Calculations on Al substituting for Co in Co4PdSe8 (I-4m2) (sublattice concentration 1/8) with r2SCAN meta-GGA yield a substitution energy of -0.95 eV.
Calculations on Cd substituting for Bi in ScBi2AlO6 (P21/c) (sublattice concentration 1/8) with r2SCAN meta-GGA yield a substitution energy of 0.90 eV.
Calculations on Ge substituting for Ga in Ti4GaC2S (P-6m2) (sublattice concentration 1/4) with GGA-PBEsol yield a substitution energy of -0.47 eV.
With r²SCAN-L, we obtain for Zn substituting for Ag in Y3Ag2Al (P4/mmm) (sublattice concentration 1/8) (remark: doubtful: it includes the strain energy of another functional's geometry) a substitution energy of -0.16 eV.
Calculations on I substituting for Se (site 1 of 2) in BaGa2Se4 (Cccm) (sublattice concentration 1/16) with HSE06 hybrid DFT (remark: doubtful: it includes the strain energy of another functional's geometry) yield a substitution energy of 1.88 eV.
With PET-MAD-S 1.6+D3(BJ) (machine-learned potential), we obtain for Sb substituting for Te (site 2 of 3) in Cd3SeTe2 (P-4m2) (sublattice concentration 1/8) a substitution energy of 1.53 eV.
With LAK, we obtain for Ti substituting for Sc in Mg2ScPd (Cmcm) (1 in 6) (remark: doubtful: it includes the strain energy of another functional's geometry) a substitution energy of 1.24 eV.
With r2SCAN meta-GGA, we obtain for As substituting for Si (4-fold site) in Ba2MgAu4Si3 (P-4m2) (sublattice concentration 1/12) a substitution energy of -0.66 eV.